[Ru(C2H6O7P2)(H2O)4]+ in aqueous media, octahedral, doublet, ligand bound by 2 phosphoryl O, protonated at alcohol O and phosphoryl O ×2; ligand, in any protonation state: 1-hydroxyethane-1,1-diphosphonate / B3LYP-D4/C-PCM with 12 explicit outer waters / mean coordination bond length ⟨Ru–O(phosphoryl)⟩ 2.034 Å / average Ru–Ow bond distance 2.074 Å / H-bond count with outer waters (solute as donor) 8 / nHB accepted from outer-shell waters 5